{"compound": "the reaction Hhfac* → hfac* + H* on Al-terminated θ-CuAl2(001)", "system": "Hhfac: hexafluoroacetylacetone (enol), hfac: hexafluoroacetylacetonate", "method": "RPBE//rev-vdW-DF2", "remark": "not checked against measurements; the surface itself rearranges", "ΔE of reaction with adsorbates at infinite separation [eV]": -0.57}
{"compound": "the reaction NH3* → NH2* + H* on Ir(111) precovered with 1.9 (MeCp) per nm²", "system": "1.61 nm² cell", "method": "harmonic transition-state theory on rev-vdW-DF2", "remark": "this method missed its lab check on clean surfaces' barriers", "log10 k_f(200 °C) in s⁻¹": 4.0, "log10 k_f(300 °C) in s⁻¹": 5.5, "log10 k_f(400 °C) in s⁻¹": 6.6, "300 °C reverse rate constant per site at unit coverages, log10(k/s⁻¹)": 6.8}
{"compound": "MoN", "space_group": "Pnma", "system": "dissolved Si, rich limits set by the pure elements or spontaneous vacancies, ignoring other compounds", "method": "PBEsol on r²SCAN geometries", "remark": "not checked against measurements; the perfect host can distort, which makes this less sure; this route is in doubt", "equilibrium interstitial diffusion activation energy Q in the Mo-rich limit, measured from its lowest-energy site [eV]": 6.36, "equilibrium interstitial diffusion activation energy Q in the N-rich limit, measured from its lowest-energy site [eV]": 7.43}
{"compound": "hexagonal GaN", "space_group": "P6₃mc", "system": "wurtzite, (101̄0)[1̄21̄0] shear, all other stress components relaxed", "method": "r2SCAN meta-GGA", "shortest Ga–N bond length at peak stress among bonds present in the unstrained crystal [angstrom]": 1.92, "length of the longest original Ga–N bond at the stress maximum [angstrom]": 2.02}
{"compound": "CCH₂CH(O)CHCHCH ring adsorbed on Mo(110)", "method": "rev-vdW-DF2", "d_min(O–Mo), adsorbate O to surface Mo [angstrom]": 2.15, "d_min(C–Mo), adsorbate C to surface Mo [angstrom]": 2.16, "intramolecular O–C bond length of the adsorbed species [angstrom]": 1.49, "longest intra-adsorbate C-C bond length [angstrom]": 1.54}
{"compound": "bare W(110)", "system": "reaction [CH3O3S]* + Hf(NMe2)4 → NMe2* + [CH3O3S]Hf(NMe2)3* (Hf(NMe2)4 = tetrakis(dimethylamido)hafnium) at a full inhibitor layer of methanesulfonic acid (bound by MeSO3H → CH3SO3* + ½ H2; 6.1 per nm²), 1.48 nm² cell, gas at 10 Pa", "method": "transition-state theory on rev-vdW-DF2//r²SCAN+rVV10", "remark": "not checked against measurements; an inhibitor lifts off the surface, over an unknown barrier; from a constrained structure, not a true saddle; includes a rearrangement of the surface; with estimated vibrations", "log10 k_fwd (k_fwd in s⁻¹, adsorbed reactant) at 250 °C": -58.9}
{"compound": "SiH3(NEt2) adsorbed on bare Cu(111)", "system": "molecular adsorption, coverage 1.14 nm⁻²", "method": "r²SCAN+rVV10", "Q_Bader(adsorbate), net [e]": -0.09, "work function change upon adsorption [eV]": -1.23}
{"compound": "C₂H₂ on the (211) surface of rhodium", "method": "detailed balance with unit sticking on RPBE//rev-vdW-DF2", "remark": "the same calculation in rev-vdW-DF2 missed its lab check on binding energies", "log10(k_d/s⁻¹) for desorption at 200 °C": -6.4, "log10(k_d/s⁻¹) for desorption at 300 °C": -2.3, "log10(k_d/s⁻¹) for desorption at 400 °C": 0.5}
{"compound": "isolated neutral H–Xe atom pair", "system": "lowest-energy state found, zero impact parameter, as a function of c.m. collision energy", "method": "scalar-relativistic CCSD(T)", "remark": "not checked against measurements", "minimum approach distance at an energy of 1000 eV [angstrom]": 0.2114, "minimum approach distance at an energy of 3000 eV [angstrom]": 0.1126}
{"compound": "Si(110), H-capped at every top Si atom, with Br in place of 2.4 H per nm²", "system": "removal of one surface atom as SiBr(g), 1.25 nm² surface cell", "method": "HSE06//r²SCAN+rVV10", "remark": "not checked against measurements; an upper bound", "E_rem, lowest value among the sites found, any ligands sourced from the surface [eV]": 5.44}
{"compound": "a-In–Ga–Zn–O with cation ratio In:Ga:Zn = 2:1:3", "system": "Zn atom (bonded to 5 O; 3.28 Å from the defect) at an O vacancy holding one H (charge +1; as H on metal; the missing O was bonded to 1 In, 1 Ga and 2 Zn; nearest metals Ga at 1.8 Å, Zn at 2.0 Å, Zn at 2.4 Å, In at 2.6 Å and Zn at 3.5 Å)", "method": "r2SCAN meta-GGA", "remark": "not checked against measurements; a learned potential made the glass; without the cell's charged background, about 0.2 eV higher per unit of positive charge; with the core hole its sign may differ", "initial-state zinc 1s core-electron binding energy minus its mean value in the film without defects [eV]": 0.23, "Zn 1s BE shift (initial state only, same atom, defective minus pristine) [eV]": 0.02}
{"compound": "wurtzite Al0.75Sc0.25N with Be on 4.17% of the cation sites and O on 4.17% of the anion sites", "system": "stress-free, one quasi-random Al34Sc12Be2N46O2 cell, lowest unconstrained path found for polarization reversal in 48 formula units", "method": "r²SCAN+rVV10", "V_TS per cation [Å3]": 22.50, "c/a ratio at the transition state": 1.528, "calculated VBM–CBM gap (at the transition state) [eV]": 3.3}